Relaxed structures from a DFT study of the aqueous cleavage of the Si-N bond of Si(NH2)2(OH)-NHSiH3 (a cluster model of silicon nitride) by HF2⁻; no further explicit waters

They can include metastable forms and fragments. Learned potentials proposed many of the starting structures.

The reactants' complex (2 F, 10 H, 3 N, 1 O and 2 Si atoms, charge -1, singlet), relaxed in B3LYP-D4 in a continuum of water:
18
pbc="F F F"
N -1.931 -0.655 -1.428
Si -0.576 0.196 -0.804
N 0.593 0.114 -2.055
O -1.218 1.659 -0.393
N 0.251 -0.41 0.588
Si 1.429 -1.666 0.656
F -0.09 1.233 3.137
F -0.182 2.961 1.626
H -2.822 -0.591 -0.94
H -1.8 -1.592 -1.803
H 0.323 0.249 -3.027
H 1.547 0.43 -1.896
H -0.793 2.18 0.338
H 0.024 0.022 1.488
H 2.771 -1.252 0.16
H 1.582 -2.097 2.069
H 1.018 -2.838 -0.163
H -0.127 2.06 2.445

The products' complex (2 F, 10 H, 3 N, 1 O and 2 Si atoms, charge -1, singlet), relaxed in B3LYP-D4 in a continuum of water:
18
pbc="F F F"
N -1.543 -0.814 0.662
Si -0.281 -0.173 1.683
N 1.145 0.584 1.057
O -0.449 -0.293 3.373
N -0.476 -0.178 -2.184
Si 1.082 0.484 -2.477
F 0.52 -1.712 1.69
F -1.094 1.384 1.702
H -1.669 -1.822 0.615
H -2.44 -0.337 0.632
H 1.902 0.032 0.667
H 1.116 1.521 0.671
H -0.897 0.48 3.742
H -0.791 -0.37 -1.221
H 1.254 0.576 -3.951
H 2.241 -0.297 -1.951
H 1.184 1.847 -1.897
H -0.805 -0.911 -2.812

An intermediate (2 F, 10 H, 3 N, 1 O and 2 Si atoms, charge -1, singlet), relaxed in B3LYP-D4 in a continuum of water:
18
pbc="F F F"
N 1.803 -0.587 0.684
Si 0.126 -0.459 0.284
N 0.096 1.329 1.242
O -1.002 -1.024 1.381
N -0.47 0.318 -1.163
Si -0.743 -0.446 -2.681
F 0.159 -1.97 -0.554
F -0.742 0.236 3.595
H 2.368 0.179 1.037
H 2.373 -1.32 0.274
H -0.016 1.141 2.26
H -0.717 1.892 0.975
H -0.973 -0.573 2.278
H -0.65 1.319 -1.149
H 0.475 -1.05 -3.286
H -1.784 -1.509 -2.649
H -1.222 0.607 -3.62
H 0.919 1.918 1.092

An intermediate (2 F, 10 H, 3 N, 1 O and 2 Si atoms, charge -1, singlet), relaxed in B3LYP-D4 in a continuum of water:
18
pbc="F F F"
N 1.242 -0.816 1.029
Si -0.465 -0.914 0.715
N -1.588 0.218 1.371
O -0.969 -1.999 -0.45
N -0.148 0.502 -0.84
Si 0.907 1.903 -0.569
F -0.736 -1.995 2.012
F 0.215 -1.46 -2.658
H 1.904 -0.667 0.273
H 1.621 -1.5 1.681
H -1.941 1.043 0.899
H -2.159 -0.035 2.172
H -0.554 -1.862 -1.353
H -1.087 0.808 -1.116
H 0.651 2.472 0.771
H 0.631 2.94 -1.595
H 2.31 1.455 -0.697
H 0.165 -0.094 -1.646
